{"compound": "cubic AlLiK2F6", "method": "GW (G0W0@r2SCAN)", "theoretical band gap [eV]": 13.03}
{"compound": "Cu3VO6", "space_group": "Cmc21", "system": "transition: Néel", "method": "HSE06 fit to orders", "mean-field Néel temperature by the fit to orders in HSE06 [K]": 21, "Curie-Weiss temperature by the fit to orders in HSE06 [K]": 15, "magnon bandwidth by the fit to orders in HSE06 [meV]": 22, "magnon speed by the fit to orders in HSE06 [km/s]": 2.1}